Simulation summary

| formula | space group | case | functional | Δμ_tot of the cell upon incorporation of a single Ag atom [μ_B] |
|---|---|---|---|---|
| Mg₂SnSe₄ | P4₁22, #91 | interstitial Ag atom | r2SCAN+rVV10 | 0.00 |
| MgHfSe₃ | Fddd, #70 | interstitial Ag atom | r2SCAN+rVV10 | 0.00 |